First-principles data

The band of the O-C stretch of CH3 bonded to O (mixed with the Si-O stretch of O bonded to C and Si; the higher in wavenumber of 2 such; one mode per cell) at the reacting site after the step O-H* + SiPh(OMe)3 → O-SiPh(OMe)2* + MeOH on amorphous SiO2 with a surface OH density of 4.1 nm⁻² (1.5 nm² surface cell) was studied in r²SCAN+rVV10 (remark: not checked against measurements; one small patch, and a learned potential made the glass; the product may have lower forms), where its infrared intensity (per cell, field normal to the surface) equals 71 km/mol.